transition-state theory on optB88-vdW//r2SCAN+rVV10 predicts that MoO2Cl2 adsorbed on a full inhibitor layer of butanethiol (bound by BuSH + F* → C4H9S* + HF; 4.2 per nm²), less one molecule per cell, on a-HfO$_{2}$ (F coverage: 6.7 nm⁻²) (cell footprint 1.19 nm², gas pressure set to 10 Pa) (remark: not checked against measurements; one patch of a glass that a learned potential made; the slab has a lower form; with estimated vibrations) has a log10 of the equilibrium fractional coverage of the molecular (non-dissociated) precursor state at 400 °C, ignoring its reactions of -6.3.
rev-vdW-DF2//r2SCAN+rVV10 predicts that the reaction Ru(tmm)(CO)3 → Ru(CO)3* + tmm* (Ru(tmm)(CO)3 = tricarbonyl(trimethylenemethane)ruthenium) on bare Cu(110) slab (surface cell area 1.08 nm²) (remark: r2SCAN+rVV10 missed its lab check on barriers; a higher saddle may lie on the way; crowded by its periodic images; the adsorbed molecule has a nearly broken bond) has an activation barrier from the adsorbed state of 0.35 eV.
rev-vdW-DF2//r2SCAN+rVV10 gives the reaction O-H* + Mo(MeCp)(CO)2(NO) → O-Mo(CO)2(NO)* + MeCpH (Mo(MeCp)(CO)2(NO) = dicarbonyl(methylcyclopentadienyl)(nitrosyl)molybdenum) at a full inhibitor layer of acetic acid (bound by AcOH + OH* → C2H3O2* + H2O; 3.4 per nm²), less one molecule per cell, on amorphous SiO$_{2}$ with 4.1×10¹⁴ OH/cm² (surface cell area 1.45 nm²) (remark: not checked against measurements; one patch of a glass that a learned potential made; the slab has a lower form) a ΔE$_{rxn}$ (separated reactants → adsorbed products) of -0.21 eV and an overall energy change of reaction from isolated reactants to isolated products of 0.25 eV.
RPBE//r2SCAN+rVV10 predicts that the reaction Co(CO)3(NO) → Co(CO)3* + NO* on bare Ru(0001) slab (surface cell area 1.01 nm²) (remark: not checked against measurements) has a ΔE$_{rxn}$ (separated reactants → adsorbed products) of -1.57 eV.
transition-state theory on optB88-vdW//r2SCAN+rVV10 predicts that the reaction Ru(PhEt)(Et-chd) → C16H21Ru* + H* (by C-H scission; Ru(PhEt)(Et-chd) = (1-ethyl-1,4-cyclohexadiene)(ethylbenzene)ruthenium) on amorphous MoO3 with 4.1 OH per nm² (a model of molybdenum's native oxide) (1.46 nm² cell, gas at 10 Pa) (remark: r2SCAN+rVV10 missed its lab check on sticking probabilities; a lower path may exist; an upper limit; from a constrained structure, not a true saddle; its electronic state is in doubt; one patch of a glass that a learned potential made; with estimated vibrations) has a log10 of the first-order rate constant for reaction of the adsorbed species, in s⁻¹, at 250 °C of -2.4.
transition-state theory on rev-vdW-DF2//r2SCAN+rVV10 predicts that the reaction Hf(NMe2)4 → C8H23HfN4* + H* (by C-H scission; Hf(NMe2)4 = tetrakis(dimethylamido)hafnium) at a full inhibitor layer of 1-octanethiol (bound by OctSH → C8H17S* + ½ H2; 6.1 per nm²), less one molecule per cell, on bare W(110) (1.48 nm² cell, gas at 10 Pa) (remark: not checked against measurements; from a constrained structure, not a true saddle; the inhibitors move aside, over an unknown barrier; with estimated vibrations) has an Arrhenius activation energy of the reaction from the adsorbed state at 250 °C of 5.37 eV, a log10 of the first-order rate constant for reaction of the adsorbed species, in s⁻¹, at 250 °C of -43.2 and a log10 of the fraction of impinging molecules that react at 250 °C of -58.4.
transition-state theory on optB88-vdW//r2SCAN+rVV10 gives the reaction O-H* + Mo(MeCp)(CO)2(NO) → O-Mo(CO)2(NO)* + MeCpH (Mo(MeCp)(CO)2(NO) = dicarbonyl(methylcyclopentadienyl)(nitrosyl)molybdenum) on amorphous Ta$_{2}$O$_{5}$ with 4.7×10¹⁴ OH/cm² (cell footprint 1.27 nm², gas pressure set to 10 Pa) (remark: r2SCAN+rVV10 missed its lab check on sticking probabilities; an upper limit; one patch of a glass that a learned potential made; the slab has a lower form) an Arrhenius activation energy of the reaction from the adsorbed state at 250 °C of 1.02 eV, a log10 of the first-order rate constant for reaction of the adsorbed species, in s⁻¹, at 250 °C of 3.4 and a log10 of the fraction of impinging molecules that react at 250 °C of -2.8.
transition-state theory on rev-vdW-DF2//r2SCAN+rVV10 predicts that MoO2Cl2 adsorbed on a full inhibitor layer of aniline (bound by aniline → C6H6N* + ½ H2; 3.4 per nm²), less one molecule per cell, on bare W-terminated WC(0001) (cell footprint 0.88 nm², gas pressure set to 10 Pa) (remark: not checked against measurements; the layer has a lower form; with estimated vibrations) has a log10 of the equilibrium fractional coverage of the molecular (non-dissociated) precursor state at 400 °C, ignoring its reactions of 0.0.